intermetallic Ti4CoCu3 in I4mm, No. 107, (1 0 0) surface, thickness t = 6.4 Å
functional: r2SCAN+rVV10
γ_surf: 2.1 J m⁻²

Li2MgZnN2 in R3m, (11-20) surface, 6.9 Å film
functional: GGA-PBEsol
γ_surf: 1.2 J m⁻²

intermetallic La3Pd6Zn2Al in P-3m1, No. 164, (10-10) surface, thickness t = 4.9 Å
functional: r²SCAN
γ_surf: 1.0 J m⁻²

MoSi2-type AlAu2, (1 0 1) surface, thickness t = 6.2 Å
functional: GGA-PBEsol
γ_surf: 1.4 J m⁻²

intermetallic ZnAl in P4/mmm, No. 123, (1 1 0) surface, thickness t = 6.0 Å
functional: HSE
remark: doubtful: it includes the strain energy of another functional's geometry
γ_surf: 1.0 J m⁻²

intermetallic MgHfZn in P4/nmm, No. 129, (1 0 0) surface, thickness t = 4.8 Å
functional: HSEsol+SOC
remark: doubtful: it includes the strain energy of another functional's geometry
γ_surf: 1.5 J m⁻²

ZnCu2CaBa2O6 in P4/mmm, No. 123, (1 0 1) surface, thickness t = 3.7 Å
functional: GGA-PBEsol
γ_surf: 0.7 J m⁻²

Al4GaPSb4 in Imm2, No. 44, (1 0 0) surface, thickness t = 4.3 Å
functional: r2SCAN+SOC
remark: doubtful: it includes the strain energy of another functional's geometry
γ_surf: 0.5 J m⁻²

intermetallic LaIrIn2 in Cmcm, No. 63, (0 1 0) surface, thickness t = 10.2 Å
functional: r2SCAN+SOC
γ_surf: 0.9 J m⁻²

platinum boride PtB in P-3m1, No. 164, (10-10) surface, thickness t = 15.9 Å
functional: HSE
remark: doubtful: it includes the strain energy of another functional's geometry
γ_surf: 1.7 J m⁻²

intermetallic PtAgCu5Al in R3m, No. 160, (11-20) surface, thickness t = 8.3 Å
functional: PET-OMat-S (machine-learned potential)
γ_surf: 1.3 J m⁻²

intermetallic Mg2Y3 in P4/mmm, No. 123, (1 0 1) surface, thickness t = 10.9 Å
functional: r²SCAN
γ_surf: 1.0 J m⁻²

intermetallic FeRh2Pt in I-4m2, No. 119, (1 0 0) surface, thickness t = 5.7 Å
functional: SevenNet-0 (machine-learned potential)
γ_surf: 2.2 J m⁻²

yttrium selenide Y2Se3 in C2/c, No. 15, (0 1 0) surface, thickness t = 12.0 Å
functional: WC
remark: doubtful: it includes the strain energy of another functional's geometry
γ_surf: 0.5 J m⁻²

intermetallic Y5PtAu4 in P4/mmm, No. 123, (1 1 0) surface, thickness t = 10.0 Å
functional: optB88-vdW
remark: doubtful: it includes the strain energy of another functional's geometry
γ_surf: 1.2 J m⁻²

intermetallic ScHfAu4 in C2/m, No. 12, (0 1 0) surface, thickness t = 5.3 Å
functional: r²SCAN
γ_surf: 1.9 J m⁻²